First-principles data

crystal; space group; case; method; remark; result
Ge(100)-(2×1):H,SH (one of each per dimer, SH at the same end of every dimer in a row); -; band of the antisymmetric N-C stretch of CH3 bonded to N (3 modes per cell) at the reacting site after the step S-H* + Hf(NMe2)4 → S-Hf(NMe2)3* + HNMe2, 1.3 nm² cell; r2SCAN+rVV10; the product may have lower forms; harmonic freq. (intensity-weighted avg.) 1180 cm^-1
low-cristobalite SiO₂(101) (single-silanol coverage: 4.9 nm⁻²); -; band of the Hf-O stretch of OH bonded to Hf (one mode per cell) at the reacting site before the step Hf-O-H* + Zr(NMe2)4 → Hf-O-Zr(NMe2)3* + HNMe2 (earlier: HfCl4 binds at O-H and loses Cl as HCl, then H2O replaces the grafted group's Cl with OH, releasing HCl (three times)), 1.6 nm² cell; DFT (PBEsol); "not checked against measurements; less sure, as it couples to atoms that were held; rough, from few k-points"; IR intensity per cell summed over both in-plane directions 180 km/mol
H₂O(a) → OH(a) + H(a) on the Mo(321) surface with a preadsorbed bromine density of 7.2 atoms/nm²; -; 1.11 nm² cell; r2SCAN+rVV10//rev-vdW-DF2; not checked against measurements; reaction energy at infinite separation of the adsorbed species -1.40 eV
2H-MoTe2 (P63/mmc) with Ta on 4.17% of the Mo sites (5.4×10²⁰ cm⁻³); -; bulk layered crystal, periodic array of neutral dopants, at the undoped r2SCAN+rVV10 lattice, no spin-orbit coupling; LAK on r2SCAN+rVV10 geometries; the same calculation in HSE06 missed its lab check; calculated energy gap change due to doping, between the band edges of host character -0.018 eV
amorphous In-Zn oxide (In:Zn = 1:5); -; "O atom (bonded to 1 In and 3 Zn; 3.75 Å from the defect) at an O vacancy with one H 4.0 Å away (charge -1; as H on metal; the missing O was bonded to 4 Zn; the metals nearest to the vacant site are In at 1.9 Å, Zn at 2.0 Å, Zn at 2.0 Å, Zn at 2.0 Å and In at 3.2 Å)"; r2SCAN meta-GGA; "such values missed their lab check; a learned potential made the glass; it may ionize in a larger cell; metals trap two of the electrons, and in HSE06 such forms are almost never as stable as charge +1"; "¹⁷O NMR quadrupolar coupling parameter C_Q 2.92 MHz; η (EFG) 0.48"
Fe_i in a-SiN:H ([H] = 20 at.%); -; charge +2, Fermi level at mid-gap, mean over cells' lowest sites; r2SCAN+rVV10 on r2SCAN geometries; "not checked against measurements; the glass is a bond-switching model; the guest binds to a flaw of the glass in some cells"; "heat of solution relative to bulk Fe 2.92 eV; incorporation energy relative to an isolated Fe atom -1.97 eV"
initially bare Si0.5Ge0.5(100), with buckled dimers (p(2×2)), after adsorbing 1.6 O per nm²; -; removal of one surface atom as SiO(g), 1.23 nm² cell; HSE06//r2SCAN+rVV10; "not checked against measurements; a rebuilt layer, which a real surface needn't reach; an upper bound; one random arrangement of the alloy"; removal energy at the easiest site found, with any ligands taken from the surface 4.19 eV
ZrB₂; P6/mmm; Ge diffusion by exchange with a vacancy, on Zr's site, paired with a vacancy of Zr; optB86b-vdW on r2SCAN geometries; "not checked against measurements; may not be converged with the cell's size"; solute–vacancy binding energy (positive = attractive) 0.58 eV
W; Im-3m; randomly placed Pt atoms on W sites, 3.0 per 100 lattice sites; LDA on PBEsol geometries; -; N(E_F) 0.54 states/(eV atom)
AuAl₂; Fm-3m; Ca substituting for Au (Ca_Au), rich limits set by the pure elements or spontaneous vacancies, ignoring other compounds; PBEsol on r2SCAN geometries; not checked against measurements; "solution energy of Ca under Au-rich conditions, relative to bulk Ca 3.38 eV; solution energy of Ca under Al-rich conditions, relative to bulk Ca 2.02 eV"
Pb-doped Si₃Ge (P-4m2, 1.5×10²¹ cm⁻³, 12.5% of Ge sites substituted); -; ordered alloy, periodic array of neutral dopants, at the undoped r2SCAN lattice, no spin-orbit coupling; HSE06 on r2SCAN geometries; this method missed its lab check; calculated energy gap change due to doping, between the band edges of host character -0.217 eV
InGaZnO₄ in a low-density amorphous state at 5.53 g/cm³; -; "nearest metal to an H on metal at an O vacancy holding one H (charge -1; with two electrons trapped on metals)"; LAK on r2SCAN geometries; "such values missed their lab check, which had only other elements; a learned potential made the glass; some sites may ionize in a larger cell; some sites aren't minima in HSE06; most sites are probably less stable than at charge +1"; "¹¹⁵In C_Q magnitude (mean of 4 In sites) 319 MHz; ¹¹⁵In C_Q magnitude (min. of 4 In sites) 212 MHz; maximum magnitude of the ¹¹⁵In quadrupolar coupling constant C_Q over 4 In sites 584 MHz; 1σ dispersion in the magnitude of C_Q (e²qQ/h) for ¹¹⁵In over 4 indium sites 177 MHz"
O vacancy complexed with added fluorine near the interface of an Al₂O₃ film with its Ge(001) substrate; -; 0.4 Å into the amorphous Al2O3 from interface 1, the upper (001) face of Ge against Al2O3; TASK; "one site in one model; one charge is only metastable; includes a wider rearrangement of the stack; the same calculation in HSE06 missed its lab check"; thermodynamic transition level ε(-2/-3) relative to the Ge valence band maximum 0.75 eV
monoclinic HfO2; P21/c; Cd on Hf's site, charge -1, spin 1/2, about C1 symmetry, nucleus: O with 2 Hf at 1.98 to 2.04 Å and 1 Cd at 2.15 Å, 2.76 Å from the atom with the most spin; r2SCAN on HSE06 geometries; "this charge is never the stable one; in a test radical the isotropic part was over 25% off the all-electron value"; "isotropic part of the ¹⁷O hyperfine tensor -13.9 MHz; ¹⁷O dipolar hyperfine coupling T (A∥ = a_iso + 2T) -8.43 MHz"
reaction MoO2Br2(g) + 3 SiHCl3(g) + 5 H2(g) → MoSi2(s) + SiBr2(g) + 9 HCl(g) + 2 H2O(g); -; -; optB88-vdW//rev-vdW-DF2; this method missed its lab check, putting depositions too far uphill; "electronic energy of reaction 6.82 eV; ΔG_rxn (200 °C, each gas at 1 bar) 4.93 eV; ΔG_rxn (300 °C, each gas at 1 bar) 4.47 eV; ΔG_rxn (400 °C, each gas at 1 bar) 4.03 eV"
amorphous indium gallium zinc oxide with an atomic ratio of In:Ga:Zn = 2:1:2; -; "In atom (bonded to 5 O; 3.11 Å from the defect) at interstitial H (charge +1; as a hydroxyl; nearest metals Zn at 2.5 Å, In at 2.6 Å, In at 2.7 Å, Zn at 2.9 Å and In at 3.1 Å)"; LAK on r2SCAN geometries; "such values missed their lab check, which had only other elements; a learned potential made the glass"; indium-115 quadrupolar coupling C_Q 154 MHz
4H-SiC; -; Au substituting for Si (Au_Si), 4H polytype, charge +1, spin 1, on the hexagonal site of Si, about Cs symmetry, nucleus: C with 3 Si at 1.86 Å and 1 Au at 2.12 Å, 3.47 Å from the atom with the most spin; PBEsol on HSE06 geometries; the ground state is unsure; "carbon-13 contact hyperfine coupling 11.9 MHz; ¹³C anisotropic hyperfine parameter b (A∥ = a + 2b) 13.5 MHz; spin-up minus spin-down electron count in the atom's Voronoi cell 0.320 electrons"
a-GaZnO (Ga:Zn = 5:1); -; "O atom (bonded to 2 Ga and 1 Zn; 2.65 Å from the defect) at interstitial H (charge +1; as a hydroxyl; nearest metals Ga at 2.5 Å, Ga at 2.5 Å, Ga at 2.8 Å, Zn at 3.1 Å and Zn at 3.3 Å)"; HSE06 on r2SCAN geometries; "such values missed their lab check; a learned potential made the glass"; ¹⁷O NMR quadrupolar coupling parameter C_Q 4.36 MHz
Ti₂AlN; P6₃/mmc; Mn interstitial migration; PBEsol on r2SCAN geometries; not checked against measurements; "E_m in the (001) plane 0.26 eV; dissolution energy of Mn at the rate-limiting saddle point (reference: bulk manganese) 2.81 eV"
Ir(111) (clean surface); -; ordered monolayer of the phosphonic acid C6H7O3P (R-PO(OH)2 → RPO3H* + ½ H2, R = phenyl); r2SCAN+rVV10 on rev-vdW-DF2 geometries; this kind of calculation missed its lab check; optimal packing density among 3.93, 4.49 and 5.24 (lowest energy per molecule) 3.93 molecules/nm²
glassy Nb₂O₅; -; reaction Nb-O + H2 → Nb-H + H-O of one molecule with one Nb-O bond, at one 1.89 Å bond picked as typical, with the attacked Nb bonded to 7 O, and the leaving O to 2 Nb at an angle of 139° to the bond, before the molecule comes; r2SCAN+rVV10; a learned potential made the glass; "partial charge of the attacked niobium from Bader analysis 2.85 e; net atomic charge of the leaving O from Bader analysis -1.13 e"
an intermediate of the gas-phase ligand exchange Hf(CH3O)4 + SiH3N(CH3)2 → Hf(N(CH3)2)(CH3O)3 + SiH3OCH3; -; singlet, with both the old and the new bonds; PW6B95-D3(BJ)//ωB97X-D3(BJ); not checked against measurements; ΔH(298 K) relative to separated reactants -49.4 kJ mol⁻¹
WSi₂; I4/mmm; 0.2 at.% excess W; PBEsol + dilute-defect thermodynamics; "the same calculation in r2SCAN missed its lab check on diffusion in compounds; may not be converged with the cell's size"; "E_a,eff for V_Si-mediated diffusion along [001] at 300 °C (formation + migration) 1.91 eV; E_a,eff for V_W-mediated diffusion along [001] at 300 °C (formation + migration) 12.06 eV; effective activation energy of Si interstitial diffusion along the c axis at 300 °C (formation + migration) 9.51 eV"
one excess Sr atom in hydrogenated a-Si with 10% H; -; charge +2, Fermi level at mid-gap, mean over cells' lowest sites; r2SCAN meta-GGA; "not checked against measurements; a learned potential made the glass; the glass settled further in some cells"; "heat of solution relative to bulk Sr -1.69 eV; incorporation energy relative to an isolated Sr atom -3.52 eV"
TiC; Fm-3m; Cl trapped at a vacancy of C; PBEsol on rescaled r2SCAN geometries; "not checked against measurements; the lowest interstitial has a host atom off its site, which may take a high barrier to reach"; "log10 of the vacancy concentration per host atom required to trap 50% of the Cl at 100 °C -48.4; log10 of the vacancy concentration per host atom required to trap 50% of the Cl at 400 °C -26.3; log10 of the vacancy concentration per host atom required to trap 50% of the Cl at 800 °C -16.1"
zircon-type HfSiO₄; -; Al–F defect pair (Al_Si–F_O), in its lowest form at each charge; HSEsol; not checked against measurements; "lowest eigenvalue of the elastic dipole tensor in charge state 0 (positive for lattice expansion) 2.3 eV; middle principal value of the elastic dipole tensor P_ij at q = 0 (positive = expands the crystal) 6.3 eV; highest principal component of the elastic dipole tensor, P_max (charge state 0, positive for expansion of the host) 12.1 eV"
hexagonal GaN; -; Fe–Sn defect pair (Fe_Ga–Sn_Ga), charge 0, spin 2, about Cs symmetry, nucleus: Ga with 4 N at 1.91 to 1.96 Å, 3.13 Å from the atom with the most spin, mean of 2 alike; HSE06 hybrid DFT; the isotropic part lacks core polarization; "smallest-magnitude principal value of the ⁶⁹Ga hyperfine tensor 9.14 MHz; middle principal value of A(⁶⁹Ga) by magnitude 10.1 MHz; largest-magnitude principal value of the ⁶⁹Ga hyperfine tensor 11.8 MHz"
PtAl2; Fm-3m; fluorite-type structure, in shear on (111) along [11-2], other stresses relaxed; r2SCAN meta-GGA; past the first instability in r2SCAN; shear-induced dilatation at 35% shear strain -3.1 %
TiAl₃; I4/mmm; Y diffusion by exchange with a vacancy, on Al's site, paired with a vacancy of Al; RPBE on r2SCAN geometries; not checked against measurements; solute–vacancy binding energy (positive = attractive) 0.48 eV
magnesium at a Σ5 coincidence-site-lattice symmetric tilt boundary in fcc Al, (210) plane and [001] tilt axis; -; substituting for Al, 2.8 solute atoms per nm²; r2SCAN meta-GGA; -; "shortest Mg-Al contact 3.00 Å; normal expansion relative to the clean grain boundary 0.19 Å"
β-Si₃N₄(0001) with 6.0 NH₂/nm² and 6.0 NH/nm²; -; "band of the Hf-N stretch of N bonded to two C and Hf (mixed with the rock of CH3 bonded to N; one mode per cell) at the reacting site after the step N-H* + Hf(NMe2)4 → N-Hf(NMe2)3* + HNMe2, 1.5 nm² cell"; r2SCAN+rVV10; "such values missed their lab check in r2SCAN+rVV10; the product may have lower forms; less sure, as it couples to atoms that were held"; "harmonic vibrational frequency 528 cm^-1; ω_harm (D in place of H) 465 cm^-1"
reaction [Ce(C₂H₃O₂)₂(H₂O)₆]⁺ ⇌ [Ce(C₂H₃O₂)₂(OH)(H₂O)₃] + 2 H₂O + H⁺ in aqueous solution; -; ligand, in any protonation state: acetate; PBE0-D3(BJ)/SMD//B3LYP-D4 with 12 explicit outer waters; "the same calculation in ωB97M-V/SMD missed its lab check; the method's mean absolute error on like measurements is 2.2 log units"; acid dissociation exponent at 25 °C 8.1